Computed values

crystal	case	method	remark	total-energy difference E − E(polar) [meV per 5-atom cell]
monolayer GaInS2Se in the α-In2Se3 structure (bottom to top: S-Ga-Se-In-S)	E(AbCaB) − E(polar, fourfold metal below), AbCaB with sixfold metals and centred middle anion in the polar cell	r²SCAN+rVV10	not checked against measurements	373.65
single-layer α-In2Se3-structured AlGaTe3 with atomic planes Te/Al/Te/Ga/Te from the bottom up	AbBaC-stacked polar form on its own relaxed lattice, the reference polar form having its fourfold metal below	r²SCAN+rVV10	not checked against measurements; the gap closes away from the polar form, so it's sensitive to the k-mesh; the polar form is unstable	-1.55
α-In2Se3-like monolayer Al2Se3	in a form that is polar, but stacked as AbBaC, on the polar form's lattice	GGA-PBEsol	not checked against measurements	2.28
an α-In2Se3-type monolayer of GaInS3 (S-Ga-S-In-S from the bottom)	the polar form is the one with its fourfold metal below, in a form with sixfold metals and the middle anion centred (AbCaB), on the polar form's lattice	HSE06 on r²SCAN+rVV10 geometries	not checked against measurements	596.88
Al2Se2Te quintuple layer of α-In2Se3 type (Te-Al-Se-Al-Se from the top)	energy zero: polar form, fourfold metal down, structure: AbCaB, sixfold metals, middle anion centred, lattice relaxed for this structure	r²SCAN+rVV10	not checked against measurements	381.29
an α-In2Se3-type monolayer of Al2SeTe2 (Te-Al-Se-Al-Te from the bottom)	in a form with sixfold metals and the middle anion centred (AbCaB), on its own relaxed lattice	GGA-PBEsol	not checked against measurements; the gap closes away from the polar form, so it's sensitive to the k-mesh	290.19